First-principles data

[HSE06 at r2SCAN's lattice] rhombohedral perovskite lanthanum aluminum oxide, hydrogen–hydrogen complex (H(i)–H(i)), q = +2, point group C_i: 2nd shortest H–O bond length at the defect = 0.974 angstrom, r(H···O) to the closest acceptor faced by the other of the two H in the defect = 1.832 angstrom, length of the shortest H–O bond at the defect center = 0.974 angstrom, H···O separation between one of the defect's two hydrogen atoms and the nearest acceptor it points towards = 1.829 angstrom
[HSE06 at r2SCAN's lattice] Cu2O (Pn-3m), Na on Cu's site next to interstitial H, charge +1, C1 symmetry (remark: the structure may be metastable in r2SCAN): H-O bond distance at the defect site = 0.974 angstrom
[HSE06 at r2SCAN's lattice] tetragonal SrTiO3 (I4/mcm), Mg on Ti's site next to interstitial H, charge -1, Cs symmetry (remark: the perfect host has unstable modes in r2SCAN): H-O bond distance at the defect site = 0.969 angstrom, H...O separation between the hydrogen of the defect and the closest acceptor it points towards = 1.856 angstrom, mean Mg–O distance (defect Mg to 4 O neighbours) = 2.011 angstrom
[r²SCAN] beta-gallia (C2/m, monoclinic), titanium–hydrogen complex (Ti(Ga)–H(i)), charge state +1, 6-fold coordinated Ga site, C1 symmetry: H-O bond distance at the defect site = 0.984 angstrom, H...O separation between the hydrogen of the defect and the closest acceptor it points towards = 1.876 angstrom, total spin magnetic moment = 1 Bohr magnetons